Compound & System & Theory & Remark & Result \\
\hline
HfO2(-111) (monoclinic, hydroxylated, 2.3 terminal OH nm⁻² + 2.3 bridging OH nm⁻²) & Hf atom (in Br3Hf; bonded to 3 Br, and to 3 O of the surface) of reacted HfBr4 (split into Br3Hf (on Hf and O) and Br (on Hf)), at a coverage of 0.76/nm² & r2SCAN ΔSCF on r2SCAN+rVV10 geometries & its lab check passed, but had no case like this; other products may be lower; less sure for a transition metal in a compound & core-level Hf 4f7/2 binding-energy shift (relative to the substrate's own line) 0.85 eV; initial-state part of the Hf 4f7/2 shift (relative to the substrate's own line) 0.91 eV; final-state (screening) part of the Hf 4f7/2 shift (relative to the substrate's own line) -0.06 eV \\
hydroxylated α-cristobalite SiO2(101) (single silanols, 4.9 OH/nm²) & Hf atom (in C3H10HfNO2; bonded to 2 O and N, and to 2 O of the surface) of the adsorbed product of the step O-Hf(NEtMe)2(OH)* + H2O → O-Hf(NEtMe)(OH)2* + HNEtMe (earlier: Hf(NEtMe)4 binds at O-H and loses NEtMe as HNEtMe, then H2O replaces the grafted group's NEtMe with OH, releasing HNEtMe), at a coverage of 0.61/nm² & HSE06 ΔSCF on r2SCAN+rVV10 geometries & not checked against measurements; the product may have lower forms; less sure for a transition metal in a compound & core-level Hf 4f7/2 binding-energy shift (relative to Hf bonded to 4 N in gaseous Hf(NEtMe)4) 2.05 eV \\